K$_{3}$VO$_{4}$ [I-42m, #121], (100) facet, 5.6-Å-thick slab; r2SCAN+rVV10; surface energy 0.35 J/m2
NpBr3 [P63/m]; PBEsol+SOC; net moment 0.92 μB/atom
La2Cu4AlSn3 [C222], Zn substituting for Sn (4-fold site), 1 in 9; optB88-vdW (remark: doubtful: it includes the strain energy of another functional's geometry); substitution energy 0.25 eV
TaIr [I4$_{1}$/amd, #141], (100) facet, 9.7-Å-thick slab; r2SCAN+rVV10; calculated band gap 0.00 eV